Zn₅MgSe₂Te₄ [P3m1, No. 156], Mg_Se (q = 0) (site 2 of 2), 36-atom cell
functional: DFT (r2SCAN)
average nearest-neighbor outward relaxation at the defect site: 0.175 angstrom
displacement d_max of the most displaced host atom: 0.204 angstrom

Al₂Ga₄PAs₅ [Pm, No. 6], Va_As (q = 0) (site 5 of 5), 24-atom cell
functional: DFT (r2SCAN)
average nearest-neighbor outward relaxation at the defect site: -0.250 angstrom
displacement d_max of the most displaced host atom: 0.512 angstrom

Sn₄AuNi₂ [R3̄m, No. 166], Sn_Ni (q = 0), 28-atom cell
functional: DFT (r2SCAN)
average nearest-neighbor outward relaxation at the defect site: 0.210 angstrom
displacement d_max of the most displaced host atom: 0.253 angstrom

FrLiWO4 [I-4], neutral Li vacancy, 28-atom cell
functional: DFT (r2SCAN)
average nearest-neighbor outward relaxation at the defect site: 0.279 angstrom
displacement d_max of the most displaced host atom: 0.397 angstrom

InIr₂Sc₄ [R3̄m, No. 166], Va_Sc (q = 0) (10-fold site), 49-atom cell
functional: DFT (r2SCAN)
average nearest-neighbor outward relaxation at the defect site: -0.279 angstrom
displacement d_max of the most displaced host atom: 0.659 angstrom

MoW₃Se₂Te₆ [P6̄m2, No. 187], Te_Se (q = 0), 36-atom cell
functional: r²SCAN+rVV10
average nearest-neighbor outward relaxation at the defect site: 0.088 angstrom
displacement d_max of the most displaced host atom: 0.090 angstrom

Al₂Ga₆P₇Sb [P1, No. 1], Ga_P (q = 0) (site 7 of 7), 32-atom cell
functional: DFT (r2SCAN)
average nearest-neighbor outward relaxation at the defect site: 0.061 angstrom
displacement d_max of the most displaced host atom: 0.150 angstrom

Ni₄Pd₂FeMn [Pmm2, No. 25], Fe_Ni (q = 0) (site 4 of 4), 32-atom cell
functional: DFT (r2SCAN)
average nearest-neighbor outward relaxation at the defect site: 0.016 angstrom
displacement d_max of the most displaced host atom: 0.042 angstrom

PbZr₂C [P6₃/mmc, No. 194], Va_Pb (q = 0), 32-atom cell
functional: DFT (r2SCAN)
average nearest-neighbor outward relaxation at the defect site: -0.013 angstrom
displacement d_max of the most displaced host atom: 0.063 angstrom

SrBi2ZrO6 [R3], neutral Sr vacancy, 40-atom cell
functional: hybrid DFT (HSE06)
average nearest-neighbor outward relaxation at the defect site: 0.222 angstrom
displacement d_max of the most displaced host atom: 1.108 angstrom

NiHf₆Se₂ [P31m, No. 157], Va_Hf (q = 0) (11-fold site), 27-atom cell
functional: DFT (r2SCAN)
average nearest-neighbor outward relaxation at the defect site: -0.044 angstrom
displacement d_max of the most displaced host atom: 0.118 angstrom

OsTiSr₂O₆ [Fm3̄m, No. 225], Va_Os (q = 0), 40-atom cell
functional: DFT (r2SCAN)
average nearest-neighbor outward relaxation at the defect site: 0.123 angstrom
displacement d_max of the most displaced host atom: 0.264 angstrom

Fe₂MgBa₃O₉ [P3̄m1, No. 164], Va_Fe (q = 0), 30-atom cell
functional: DFT (r2SCAN)
average nearest-neighbor outward relaxation at the defect site: 0.357 angstrom
displacement d_max of the most displaced host atom: 0.420 angstrom

VTi₂Zr₂N₅ [R3̄m, No. 166], Va_V (q = 0), 40-atom cell
functional: DFT (r2SCAN)
average nearest-neighbor outward relaxation at the defect site: 0.066 angstrom
displacement d_max of the most displaced host atom: 0.103 angstrom

Cu₄Y₄K₂Se₉ [C2/m, No. 12], Va_K (q = 0), 38-atom cell
functional: DFT (r2SCAN)
average nearest-neighbor outward relaxation at the defect site: -0.002 angstrom
displacement d_max of the most displaced host atom: 0.136 angstrom

BaCuO2 [P3121], neutral O vacancy, 36-atom cell
functional: DFT (r2SCAN)
average nearest-neighbor outward relaxation at the defect site: 0.233 angstrom
displacement d_max of the most displaced host atom: 0.419 angstrom

Sn₂Ni₃CuSb [Cm, No. 8], Va_Cu (q = 0), 35-atom cell
functional: DFT (r2SCAN)
average nearest-neighbor outward relaxation at the defect site: -0.001 angstrom
displacement d_max of the most displaced host atom: 0.162 angstrom

Cd₃AsI₃ [Pm, No. 6], Va_As (q = 0), 28-atom cell
functional: DFT (r2SCAN)
average nearest-neighbor outward relaxation at the defect site: -0.460 angstrom
displacement d_max of the most displaced host atom: 1.483 angstrom

GaSc₂Y₂N₅ [R3̄m, No. 166], Va_N (q = 0) (next to 6 Y), 30-atom cell
functional: DFT (r2SCAN)
average nearest-neighbor outward relaxation at the defect site: 0.058 angstrom
displacement d_max of the most displaced host atom: 0.060 angstrom

Mo6CoAg [Pm-3], neutral Ag-on-Co antisite, 32-atom cell
functional: DFT (PBEsol)
average nearest-neighbor outward relaxation at the defect site: 0.074 angstrom
displacement d_max of the most displaced host atom: 0.077 angstrom

Fe₂RuBa₃O₉ [P3̄m1, No. 164], Va_O (q = 0) (next to 1 Fe and 1 Ru), 30-atom cell
functional: DFT (r2SCAN)
average nearest-neighbor outward relaxation at the defect site: 0.168 angstrom
displacement d_max of the most displaced host atom: 0.174 angstrom

Al₃Ga₂In₂Sb₇ [Imm2, No. 44], Ga_In (q = 0), 28-atom cell
functional: hybrid DFT (HSE06)
average nearest-neighbor outward relaxation at the defect site: -0.128 angstrom
displacement d_max of the most displaced host atom: 0.140 angstrom

ordered Sn₀.₂₅Ge₀.₆₈₇₅Si₀.₀₆₂₅ [P3m1, No. 156], Ge_Sn (q = 0) (site 1 of 4), 48-atom cell
functional: DFT (r2SCAN)
average nearest-neighbor outward relaxation at the defect site: -0.136 angstrom
displacement d_max of the most displaced host atom: 0.143 angstrom

SnAg₄Ba₂Ge₃ [P4̄m2, No. 115], Va_Ge (q = 0) (5-fold site), 30-atom cell
functional: DFT (r2SCAN)
average nearest-neighbor outward relaxation at the defect site: 0.296 angstrom
displacement d_max of the most displaced host atom: 0.327 angstrom